{"compound": "GaAs0.8125P0.1875/In0.3125Al0.5625Ga0.125P on GaAs0.8125P0.1875(001)", "method": "HSE06 with spin–orbit coupling", "electron barrier from the first layer into the second [eV]": -0.084, "hole barrier from the first layer into the second [eV]": 0.688, "computed first layer's gap [eV]": 1.554, "computed second layer's gap [eV]": 2.158}
{"compound": "GaF3 (0001) contacted by Sm (0001)", "method": "r²SCAN+rVV10 with HSE06 band edges", "remark": "this method failed a lab check: a barrier's change between two metals on one substrate; 4f levels left out", "electron barrier [eV]": 0.41, "hole barrier [eV]": 7.36}
{"compound": "Cmmm Ta5B6(111) on P63/mmc LaSeF(10-10)", "method": "r²SCAN+rVV10 with HSE06 band edges", "remark": "this method failed a lab check: a barrier's change between two metals on one substrate", "electron barrier [eV]": 0.60, "hole barrier [eV]": 1.85}
{"compound": "Y3Ni on amorphous HfO2", "method": "r2SCAN meta-GGA", "remark": "a learned potential made the glass; this method failed a lab check: effective work function on HfO₂", "effective work function [eV]": 3.307}